Q: What does r2SCAN+rVV10 give for a two-dimensional crystal of PbO (Pmn2<sub>1</sub>) (number of layers: 2)?
A: The theoretical bandgap is 2.39 eV.
In the lab, bulk PbO (phase not stated) shows a band gap of 1.9 eV (298 K).

Q: What does PW91 give for a (001) slab of NaCl-type MgSe (16.3 Å thick film)?
A: The theoretical bandgap is 1.98 eV.
As measured, bulk MgSe (zincblende, F-43m) has a band gap of 4.0 eV.